DFT results

Rh₆MnMg₄P₆ in Im-3m was studied in DFT-PBEsol, where its K_0 equals 158 GPa.

The (111) surface of W2Al3Si in C2221 was studied in DFT-r2SCAN, where its specific surface energy equals 2.06 J m⁻².

Within DFT-r2SCAN, lead zirconate titanate 50/50 in P4mm is found to have a total magnetic moment per atom of 0.00 μB per atom.

Within DFT-PBEsol, Zn₂Be₁₁Pd₁₃ in Cmmm is found to have a G-modulus of 63 GPa and a Young's modulus of 171 GPa.